[RPBE] the bcc W(110) / 15.8 O atoms per nm² / bcc W(110) junction, listed from the bottom up, close-packed rows parallel (remark: the same calculation in r2SCAN missed its lab check; an idealized interface): work of separation W_sep at the weakest plane = 0.32 J/m2
[r2SCAN+rVV10] phosphosilicate glass with one P to eight Si (modelled as Si32P4O74), reaction P-O + HF → P-F + H-O of one molecule with one P-O bond, at one 1.59 Å bond picked for a low product, with the attacked P bonded to 4 O, and the leaving O to 2 P at an angle of 132° to the bond (remark: the glass is a bond-switching model; other bonds change too; the highest of 2 saddles; the H passes by way of another atom; rough, as the saddle's unstable mode wasn't resolved; a higher saddle may lie on the way): zero-point energy correction to the transition-state energy relative to the free gas and the empty glass = 0.09 eV
[DD-PBE0] F_i defect in amorphous In-Ga-Zn oxide, cation ratio In:Ga:Zn = 4:2:3, site of a three-coordinate fluoride anion at charge -1, F bound to two Zn atoms at 2.01 and 2.46 Å and one In at 2.35 Å, Fermi energy at the conduction band edge, with respect to ½F₂ (remark: a learned potential made the glass; not checked against measurements; one site in one model): energy required to form the defect in charge state -1 = -2.90 eV
[rev-vdW-DF2] F3 O1 W1 [P2₁2₁2₁, no. 19] (remark: not checked against measurements; open d shells are described poorly without a U): formation energy (from solid W and O₂ gas and F₂ gas) = -2.52 eV atom⁻¹
[r2SCAN] cobalt disilicide [Fm-3m, no. 225], self-supporting film (orientation (111), thickness 1.84 nm), 18-atomic-layer slab, Si-terminated on both sides, unrelaxed spacing of 0.77 Å to the subsurface Co layer, ordered O adlayer (8.2 atoms/nm²) on the top surface, T = 300 K, transport along [10-1], projected onto atomic spheres: fraction of the ballistic conductance carried by layer 6 from the top (Si) = 1.5 %, fraction of the ballistic conductance carried by layer 7 from the top (Si) = 1.6 %, fraction of the ballistic conductance carried by layer 8 from the top (Co) = 12.1 %, fraction of the ballistic conductance carried by layer 9 from the top (Si) = 1.6 %, fraction of the ballistic conductance carried by layer 10 from the top (Si) = 1.4 %, fraction of the ballistic conductance carried by layer 11 from the top (Co) = 12.2 %
[ωB97M-V/SMD//B3LYP-D4 with no outer waters] [Ga(HO₂)₂(H₂O)₄]+ in aqueous media, octahedral, singlet, ligand bound by 2 O, protonated at O ×2; ligand, in any protonation state: peroxide: E(HOMO) = -10.053 eV, ε_LUMO (orbital may be diffuse) = 0.440 eV, implicit-solvent free energy of solvation = -376.4 kJ mol⁻¹, magnitude of the dipole moment with the center of mass as origin = 4.26 D
[ωB97M-V/SMD//B3LYP-D4] first intermediate in the aqueous cleavage of the Si-N bond of SiH(NH2)2-NHSiH3 (a cluster model of hydrogen-rich nitride or polysilazane) by water (helped by H3PO4), 3 further explicit waters, etchant at 1 mol/L, associative path; at this point: adduct: Wiberg index of the scissile Si–N bond to the leaving group = 0.78, charge of the central Si in Knizia's intrinsic atomic orbital scheme = 1.50 e, IAO partial charge of the leaving nitrogen atom = -1.18 e, Wiberg bond order (WBO) of the new silicon–oxygen bond = 0.47
[r2SCAN+rVV10] Ta:HfO₂, tetragonal P42/nmc, 12.5% cation-site substitution with 3.12% cation-site vacancies as charge compensation, relaxed lattice parameters and positions (zero stress), one Hf₂₇Ta₄O₆₄ SQS, no configurational averaging (remark: the tetragonal cell is distorted, and is tetragonal only on average): volume/cation = 32.98 Å³
[r2SCAN+rVV10] freestanding HfO₂ membrane with (001) faces and 3 cation layers, derived from the polar oIII polymorph (Pca2_1), polar c axis, 1 O²⁻ moved from the negative face to the positive face per 1×2 surface supercell of 52 Å² (remark: not checked against measurements; it may have no barrier to the lower form; only metastable): avg. cation Bader charge, cation layer no. 1 from positive polar face = 2.56 e, avg. cation Bader charge, cation layer no. 2 from positive polar face = 2.64 e, avg. cation Bader charge, cation layer no. 3 from positive polar face = 2.58 e
[TASK] oxygen vacancy near the Al₂O₃/Al₀.₂₅Ga₀.₇₅N(0001) interface, Al₂O₃/Al₀.₂₅Ga₀.₇₅N interface #1 (Ga-polar, (0001)), 3.0 Å on the amorphous Al₂O₃ side, bonded to 4 Al (remark: one site in one model; a lower structure may be missing; the same calculation in HSE06 missed its lab check): thermodynamic charge transition level ε(+2/+1) referenced to the Al₀.₂₅Ga₀.₇₅N valence band maximum = 2.98 eV
[rev-vdW-DF2//r2SCAN+rVV10] BH₃ on fluorinated α-Al₂O₃(0001) with 15.3 bridging F/nm², molecular adsorption, coverage 0.73 nm⁻² (remark: not checked against measurements; counts from the monomer, though the vapour can be largely dimers): E_slab+ads − E_slab − E_ads,free = -0.18 eV
[HSE06] gallium mononitride, Ge_N, charge +2, spin 3/2, about C3v symmetry, nucleus: N with 4 Ga at 1.90 to 1.96 Å, 3.32 Å from the atom with the most spin, mean of 3 alike: p-projected spin magnetization within the atom's PAW sphere = 0.052 electrons